Computed values

ScTaO<sub>4</sub> (Cmmm)
functional: DFT-PBE
remark: doubtful
electron band mass: 0.86 m_0

Ca2TiSnO6 (P4mm)
functional: hybrid DFT (HSE06)
theoretical band-gap energy: 3.63 eV

PbHg<sub>2</sub>ZnTe<sub>4</sub> (Pmm2)
functional: hybrid DFT (HSE06)
theoretical band-gap energy: 0.65 eV

Mg<sub>2</sub>MnRhNi<sub>4</sub>C<sub>2</sub> (I4/mmm)
functional: DFT-PBEsol
remark: not the ground state; doubtful
maximum site-projected spin moment: 1.397 Bohr magnetons